{"formula": "tetragonal LiInO₂", "sg": "I4₁/amd", "case": "-3% biaxial strain in the (001) plane", "xc": "PBEsol+D3(BJ)", "conduction-band effective mass [mₑ]": 0.28}
{"formula": "tetragonal ordered NaTa₀.₅Nb₀.₅O₃", "sg": "P4/m", "case": "+1% biaxial strain in the (001) plane", "xc": "PBE", "remark": "doubtful", "conduction-band effective mass [mₑ]": 0.43}
{"formula": "orthorhombic Ba₂SrTi₃O₉", "sg": "Amm2", "xc": "PBEsol+U", "conduction-band effective mass [mₑ]": 0.73}
{"formula": "Sr3MgPtO6", "sg": "R-3c", "case": "-2.4% uniaxial strain along [1-100], other dimensions held", "xc": "PBE", "remark": "doubtful", "conduction-band effective mass [mₑ]": 5.39}
{"formula": "orthorhombic ordered Sn₀.₂₅Ge₀.₇₅O₂", "sg": "Cmmm", "xc": "PBE+D3", "conduction-band effective mass [mₑ]": 0.21}
{"formula": "orthorhombic AuHO", "sg": "Aem2", "xc": "PBE+D3(BJ)", "remark": "doubtful: the gap is so narrow that the bands may be inverted", "conduction-band effective mass [mₑ]": 0.71}
{"formula": "orthorhombic ordered SnZr₀.₅Hf₀.₅O₃", "sg": "Pmm2", "case": "on the lattice of Ge2ZrHfO6", "xc": "optB88-vdW", "conduction-band effective mass [mₑ]": 0.32}
{"formula": "trigonal InGaAlP₃", "sg": "P3m1", "case": "+3.6% shear strain between [1-100] and [0001]", "xc": "LDA", "conduction-band effective mass [mₑ]": 0.11}